DFT results

formula, space group, theory, result
RbK(BF4)2, R-3m, r²SCAN, shortest B–F bond length 1.40 Å; shortest K–F bond length 2.67 Å; shortest Rb–F bond length 3.08 Å
Sc2CuKS4, Cmcm, r²SCAN, shortest Cu–S bond length 2.27 Å; shortest Sc–S bond length 2.57 Å; shortest K–S bond length 3.00 Å
Cu2RhS4, Imma, r²SCAN, shortest Cu–S bond length 2.26 Å; shortest Rh–S bond length 2.35 Å
BaTi8O16, C2/c, r2SCAN+U, shortest Ti–O bond length 1.84 Å; shortest Ba–O bond length 2.95 Å
LaIn6Bi, Cmmm, r²SCAN, NN In–In separation 2.98 Å; shortest In–Bi bond length 3.15 Å; shortest La–In bond length 3.36 Å
VTiSb, I4/mmm, r²SCAN, shortest V–Sb bond length 2.77 Å; shortest Ti–Sb bond length 2.80 Å
MoAgTl2Cl6, R-3m, r2SCAN+U+rVV10, shortest Mo–Cl bond length 2.45 Å; shortest Ag–Cl bond length 2.64 Å; shortest Tl–Cl bond length 3.30 Å
PdRhTa, Cmcm, r²SCAN, NN Pd–Pd separation 2.69 Å; shortest Ta–Rh bond length 2.71 Å
Ra2CmO4, Pbam, r²SCAN, dNN(Cm–O) 2.10 Å; shortest Ra–O bond length 2.74 Å
Zr2PaK3Te6, C2/m, r2SCAN+rVV10, shortest Zr–Te bond length 2.91 Å; shortest Pa–Te bond length 3.06 Å; shortest K–Te bond length 3.40 Å
LiCrHfSe4, P2/m, r²SCAN, shortest Cr–Se bond length 2.58 Å; shortest Hf–Se bond length 2.66 Å; shortest Li–Se bond length 2.71 Å
C36H22F10, P-1, r2SCAN+rVV10, shortest C–H bond length 1.08 Å; shortest C–F bond length 1.33 Å; NN C–C separation 1.36 Å
PdNiCo2N, P4/mmm, r²SCAN, shortest Co–N bond length 1.89 Å; shortest Ni–N bond length 1.91 Å; shortest Ni–Pd bond length 2.67 Å
CaRa2PoO6, Fm-3m, r²SCAN, shortest Po–O bond length 2.05 Å; shortest Ca–O bond length 2.30 Å; shortest Ra–O bond length 3.07 Å
PuSmRb2Te4, P2/m, r2SCAN+rVV10, shortest Sm–Te bond length 3.15 Å; shortest Pu–Te bond length 3.16 Å; shortest Rb–Te bond length 3.62 Å
RuAsTe, P21/c, r²SCAN, shortest Ru–As bond length 2.54 Å; shortest Ru–Te bond length 2.57 Å